{"formula": "TiCa4N4", "sg": "P-1, #2", "case": "substitutional tantalum impurity at the titanium site, 1 in 4", "xc": "r²SCAN", "remark": "doubtful", "cell spin magnetic moment [Bohr magnetons]": 0.333, "maximum local spin moment [Bohr magnetons]": 0.018}
{"formula": "InGa3P3Sb", "sg": "P3m1", "case": "Mg substituting for Ga (next to 1 P and 3 Sb), 1 in 12", "xc": "optPBE-vdW", "remark": "doubtful: the moment doesn't fit the electron count, so bands are partly filled on this k-mesh", "cell spin magnetic moment [Bohr magnetons]": 0.652, "maximum local spin moment [Bohr magnetons]": 0.076}
{"formula": "Al2BeSiN4", "sg": "I-42m, #121", "case": "substitutional mercury impurity at the aluminum site, 1 in 16", "xc": "r²SCAN", "cell spin magnetic moment [Bohr magnetons]": 1, "maximum local spin moment [Bohr magnetons]": 0.127}
{"formula": "wurtzite CdSe", "case": "substitutional titanium impurity at the cadmium site, 25% Ti", "xc": "LDA", "cell spin magnetic moment [Bohr magnetons]": 1.959, "maximum local spin moment [Bohr magnetons]": 1.956}
{"formula": "tetragonal WBaO4", "case": "substitutional gallium impurity at the tungsten site, 1 in 8", "xc": "r²SCAN", "cell spin magnetic moment [Bohr magnetons]": 3, "maximum local spin moment [Bohr magnetons]": 0.637}
{"formula": "orthorhombic ScLaO3", "sg": "Pnma, #62", "case": "substitutional cadmium impurity at the scandium site, 1 in 8", "xc": "r²SCAN", "cell spin magnetic moment [Bohr magnetons]": 1, "maximum local spin moment [Bohr magnetons]": 0.167}
{"formula": "PdNiCu", "sg": "I4mm", "case": "neutral Cu vacancy, 27-atom cell", "xc": "HSE06", "remark": "doubtful", "cell spin magnetic moment [Bohr magnetons]": 8.993}
{"formula": "Zr3HfS3Se5", "sg": "Cm, #8", "case": "substitutional bismuth impurity at the zirconium site (next to 2 S and 4 Se), 1 in 6", "xc": "LDA", "remark": "doubtful", "cell spin magnetic moment [Bohr magnetons]": 0.000, "maximum local spin moment [Bohr magnetons]": 0.000}
{"formula": "In4Ga3AlP8", "sg": "Cm", "case": "neutral Ga vacancy (site 1 of 2), 32-atom cell", "xc": "PBEsol+D3(BJ)", "remark": "doubtful: the moment doesn't fit the electron count, so bands are partly filled on this k-mesh", "cell spin magnetic moment [Bohr magnetons]": 0.844, "maximum local spin moment [Bohr magnetons]": 0.191}
{"formula": "t-Se", "case": "substitutional molybdenum, 3.7% Mo", "xc": "rVV10", "remark": "doubtful: the moment doesn't fit the electron count, so bands are partly filled on this k-mesh", "cell spin magnetic moment [Bohr magnetons]": 1, "maximum local spin moment [Bohr magnetons]": 0.830}
{"formula": "Ti2HfO6", "sg": "P1, #1", "case": "neutral lithium interstitial, 36-atom cell", "xc": "r2SCAN+rVV10", "cell spin magnetic moment [Bohr magnetons]": 1, "maximum local spin moment [Bohr magnetons]": 0.407}
{"formula": "2H-SiC", "sg": "P6_3mc, #186", "case": "substitutional gold impurity at the silicon site, 4.17% Au", "xc": "PBEsol", "cell spin magnetic moment [Bohr magnetons]": 3, "maximum local spin moment [Bohr magnetons]": 0.423}
{"formula": "ScZnCrO4", "sg": "Imma", "case": "S substituting for O (next to 2 Cr, 1 Sc and 1 Zn), 1 in 16", "xc": "r²SCAN", "cell spin magnetic moment [Bohr magnetons]": 0.000, "maximum local spin moment [Bohr magnetons]": 2.802}
{"formula": "MgCaF4", "sg": "C2/c, #15", "case": "neutral magnesium vacancy, 24-atom cell", "xc": "r2SCAN+D3(BJ)", "cell spin magnetic moment [Bohr magnetons]": 2, "maximum local spin moment [Bohr magnetons]": 0.562}
{"formula": "ScAlN2", "sg": "P4mm", "case": "neutral Al vacancy (site 1 of 3), 48-atom cell", "xc": "PBEsol", "remark": "doubtful: the moment doesn't fit the electron count, so bands are partly filled on this k-mesh", "cell spin magnetic moment [Bohr magnetons]": 0.841, "maximum local spin moment [Bohr magnetons]": 0.094}
{"formula": "Al2ZnGeN4", "sg": "I-42m, #121", "case": "substitutional bismuth impurity at the zinc site, 1 in 5", "xc": "OFR2", "remark": "doubtful", "cell spin magnetic moment [Bohr magnetons]": 0.333, "maximum local spin moment [Bohr magnetons]": 0.052}
{"formula": "chalcopyrite ZnSnP2", "sg": "I-42d", "case": "Ta substituting for Zn, 1 in 8", "xc": "r²SCAN", "remark": "doubtful: the moment doesn't fit the electron count, so bands are partly filled on this k-mesh", "cell spin magnetic moment [Bohr magnetons]": 1.368, "maximum local spin moment [Bohr magnetons]": 0.579}
{"formula": "CaSnO3", "sg": "R-3", "case": "Nb substituting for Sn, 1 in 8", "xc": "PBEsol", "remark": "doubtful: the cell isn't fully relaxed", "cell spin magnetic moment [Bohr magnetons]": 0.481, "maximum local spin moment [Bohr magnetons]": 0.156}
{"formula": "Zn3N2", "sg": "Ia-3", "case": "Co substituting for Zn, 1 in 24", "xc": "PBEsol", "cell spin magnetic moment [Bohr magnetons]": 3.074, "maximum local spin moment [Bohr magnetons]": 2.116}
{"formula": "RhCoNi4Al6", "sg": "Pmm2", "case": "neutral Co-on-Al antisite (next to 6 Al, 2 Co, 4 Ni and 2 Rh), 24-atom cell", "xc": "HSEsol", "remark": "doubtful", "cell spin magnetic moment [Bohr magnetons]": 7.014}
{"formula": "Fe3Al2Si3", "sg": "P-1", "case": "Pd substituting for Fe (8-fold site), 1 in 12", "xc": "r²SCAN", "cell spin magnetic moment [Bohr magnetons]": 2, "maximum local spin moment [Bohr magnetons]": 0.958}
{"formula": "NbHfBaNaO6", "sg": "F-43m, #216", "case": "substitutional tungsten impurity at the niobium site, 1 in 4", "xc": "PBEsol", "remark": "doubtful: two programs disagree under PBEsol", "cell spin magnetic moment [Bohr magnetons]": 0.325}
{"formula": "TaLi3O4", "sg": "P2/c, #13", "case": "substitutional zinc impurity at the lithium site (site 3 of 3), 1 in 12", "xc": "LDA", "remark": "doubtful: the moment doesn't fit the electron count, so bands are partly filled on this k-mesh", "cell spin magnetic moment [Bohr magnetons]": 0.608, "maximum local spin moment [Bohr magnetons]": 0.118}
{"formula": "IrRb2CsO4", "sg": "I-4m2, #119", "case": "neutral oxygen self-interstitial, 32-atom cell", "xc": "PBEsol", "cell spin magnetic moment [Bohr magnetons]": 8, "maximum local spin moment [Bohr magnetons]": 0.743}
{"formula": "SnMg2SiN4", "sg": "P2_1, #4", "case": "neutral magnesium vacancy (site 2 of 2), 32-atom cell", "xc": "mBEEF", "cell spin magnetic moment [Bohr magnetons]": 2, "maximum local spin moment [Bohr magnetons]": 0.526}
{"formula": "RuTlF6", "sg": "R-3", "case": "Pb substituting for Ru, 1 in 4", "xc": "LDA", "cell spin magnetic moment [Bohr magnetons]": 8, "maximum local spin moment [Bohr magnetons]": 1.811}
{"formula": "MnMg3N3", "sg": "P-3, #147", "case": "neutral nitrogen vacancy, 42-atom cell", "xc": "mTASK", "cell spin magnetic moment [Bohr magnetons]": 1, "maximum local spin moment [Bohr magnetons]": 3.275}
{"formula": "BiSrCs", "sg": "P4/nmm, #129", "case": "substitutional potassium impurity at the strontium site, 1 in 8", "xc": "r²SCAN", "remark": "doubtful", "cell spin magnetic moment [Bohr magnetons]": 1}
{"formula": "WIr2Co", "sg": "Amm2", "case": "neutral W vacancy (site 2 of 2), 32-atom cell", "xc": "r²SCAN", "remark": "doubtful", "cell spin magnetic moment [Bohr magnetons]": 10.45}
{"formula": "RhNaK2H6", "sg": "P-3m1, #164", "case": "substitutional barium impurity at the potassium site, 1 in 12", "xc": "mBEEF", "remark": "doubtful", "cell spin magnetic moment [Bohr magnetons]": 0.327, "maximum local spin moment [Bohr magnetons]": 0.033}
{"formula": "cubic perovskite TaKO3", "case": "substitutional lithium impurity at the tantalum site, 1 in 8", "xc": "PBEsol+SOC", "cell spin magnetic moment [Bohr magnetons]": 3.994, "maximum local spin moment [Bohr magnetons]": 0.371, "highest atom-resolved orbital moment mL in absolute value [Bohr magnetons]": 0.009}
{"formula": "MoKCs2F6", "sg": "Fm-3m, #225", "case": "neutral cesium vacancy, 30-atom cell", "xc": "PBEsol", "cell spin magnetic moment [Bohr magnetons]": 8, "maximum local spin moment [Bohr magnetons]": 1.771}